Simulation summary

r²SCAN+rVV10 predicts that BaYAgTe3 in Cmcm has an occupied Te 5s band center relative to the valence band maximum of -10.80 eV, a 5p orbital population per Te atom (occupied states) of 4.9 and an occupied Te 5p band center relative to the valence band maximum of -2.29 eV.
r²SCAN+rVV10 predicts that GdAuSnTe3 in Cmcm has an occupied Sn 5s band center relative to the valence band maximum of -6.53 eV, a 5p orbital population per Sn atom (occupied states) of 1.8, a 5s orbital population per Te atom (occupied states) of 1.8, an occupied Te 5s band center relative to the valence band maximum of -11.43 eV, a 5p orbital population per Te atom (occupied states) of 4.4 and an occupied Te 5p band center relative to the valence band maximum of -2.86 eV.
r²SCAN+rVV10 predicts that Ba2AuPaS5 in Cmc21 has an occupied Pa 5f band center relative to the valence band maximum of -2.20 eV, a 3p orbital population per S atom (occupied states) of 4.8 and an occupied S 3p band center relative to the valence band maximum of -2.90 eV.
r²SCAN+rVV10 predicts that MnSb4S7 in C2/m has an occupied S 3p band center relative to the valence band maximum of -3.27 eV.
r²SCAN+rVV10 gives Hg3ZrTe2Br6 in C2/m an occupied Te 5p band center relative to the valence band maximum of -1.68 eV, a 4p orbital population per Br atom (occupied states) of 5.5 and an occupied Br 4p band center relative to the valence band maximum of -1.78 eV.
r²SCAN+rVV10 gives K2In2SnSe6 in C2/m an occupied Sn 5s band center relative to the valence band maximum of -7.22 eV, a 5p orbital population per Sn atom (occupied states) of 2.0, a 4p orbital population per Se atom (occupied states) of 4.7 and an occupied Se 4p band center relative to the valence band maximum of -1.72 eV.
r²SCAN+rVV10 gives InAtBr2 in C2/m an occupied Br 4p band center relative to the valence band maximum of -2.06 eV.
r²SCAN+rVV10 gives HgIn2I8 in C2/m an occupied I 5p band center relative to the valence band maximum of -1.45 eV.
r²SCAN+rVV10 gives Rb3Tl3HgCl8 in R-3m an occupied Hg 5d band center relative to the valence band maximum of -5.14 eV, a 3p orbital population per Cl atom (occupied states) of 5.6 and an occupied Cl 3p band center relative to the valence band maximum of -1.47 eV.
r²SCAN+rVV10 predicts that LiBaLaCl6 in P-31c has an occupied Cl 3p band center relative to the valence band maximum of -0.83 eV.
r²SCAN+rVV10 gives InTa4Te6Se2 in Imm2 an occupied Te 5s band center relative to the valence band maximum of -11.52 eV, a 5p orbital population per Te atom (occupied states) of 4.3, an occupied Te 5p band center relative to the valence band maximum of -3.11 eV, a 4p orbital population per Se atom (occupied states) of 4.3 and an occupied Se 4p band center relative to the valence band maximum of -3.67 eV.
r²SCAN+rVV10 gives CsHgPaCl6 in P-31c an occupied Pa 5f band center relative to the valence band maximum of -2.85 eV, a 3p orbital population per Cl atom (occupied states) of 5.3 and an occupied Cl 3p band center relative to the valence band maximum of -3.12 eV.
r²SCAN+rVV10 gives AgCu2TaSe4 in P-42m an occupied Se 4p band center relative to the valence band maximum of -3.26 eV.
DFT (r2SCAN) predicts that K2Zn3SiAs4 in C222 has an occupied As 4s band center relative to the valence band maximum of -10.31 eV, a 4p orbital population per As atom (occupied states) of 4.3 and an occupied As 4p band center relative to the valence band maximum of -2.48 eV.
r²SCAN+rVV10 gives KGdBeSe3 in Cmcm an occupied Se 4p band center relative to the valence band maximum of -1.81 eV.
r²SCAN+rVV10 predicts that CsKWSe4 in P21/m has an occupied Se 4p band center relative to the valence band maximum of -1.92 eV.
r²SCAN+rVV10 predicts that ZnIn2Cl4 in P21/m has an occupied Cl 3p band center relative to the valence band maximum of -2.71 eV.
r²SCAN+rVV10 gives Tl4YNp3S8 in R-3m an occupied Np 5f band center relative to the valence band maximum of -0.77 eV, a 3p orbital population per S atom (occupied states) of 4.6 and an occupied S 3p band center relative to the valence band maximum of -3.43 eV.
DFT (r2SCAN) gives Li2Cu2NpSe4 in C2/m an occupied Se 4p band center relative to the valence band maximum of -3.15 eV.
r²SCAN+rVV10 gives AuInSe2 in I-42m an occupied Se 4p band center relative to the valence band maximum of -2.46 eV.
r²SCAN+rVV10 predicts that LiSrInAs2 in C2/m has an occupied As 4p band center relative to the valence band maximum of -2.06 eV.
r²SCAN+rVV10 predicts that Cs3PaSe8 in I-42m has an occupied Se 4p band center relative to the valence band maximum of -2.39 eV.
r²SCAN+rVV10 gives Ba3GaSb3 in Pnma an occupied Sb 5s band center relative to the valence band maximum of -8.34 eV, a 5p orbital population per Sb atom (occupied states) of 4.5 and an occupied Sb 5p band center relative to the valence band maximum of -1.36 eV.
r²SCAN+rVV10 predicts that CsBiCuBr5 in C2/c has an occupied Cu 3d band center relative to the valence band maximum of -0.64 eV, a 4p orbital population per Br atom (occupied states) of 5.5 and an occupied Br 4p band center relative to the valence band maximum of -2.97 eV.